First-principles data

Calculations on cubic BaVO₃ with PBEsol+DMFT yield a max. long-lived d moment (PM state) of 0.470 μB, a maximum instantaneous local moment of a d shell of 1.596 μB and a quasiparticle mass renormalisation of 1.700.

With HSE06, we obtain for CaCo2Ge2 [I4/mmm] (on the lattice of CaCo2Sn2) (remark: doubtful: the cell isn't fully relaxed) a net magnetization of 0.7 μB per atom.

Calculations on Pb6S2SeTe3 [C2/m] with WC yield a volume of 30 Å³ per atom.

Calculations on In₃GaSe₄ [R3m, rhombohedral] with rev-vdW-DF2 (remark: doubtful: the gap is so narrow that the bands may be crossed or inverted) yield a calculated band gap of 0.1 eV.

With PBEsol, we obtain for RuCo₄Cu₄ [I4/mmm, tetragonal] a net magnetization of 0.9 μB per atom.

Calculations on post-aragonite strontium carbonate with LDA yield a calculated lowest direct band-gap energy E_dir of 4.606 eV.

Calculations on Ir₄HgGa₃ [P4/mmm, tetragonal] (at the lattice parameters of Ir₄ZnGa₃) with SCAN+rVV10 yield a DOS near E_F (about ±0.2 eV) of 0.181 states/eV per atom.

With PBEsol, we obtain for Al₂PAs [Pmn2₁, orthorhombic] (ε_[010] = +1.2%, uniaxial) a distance from arsenic to the furthest atom in its first coordination sphere of 2.469 angstrom and an average strain perpendicular to the loading direction of -0.305 %.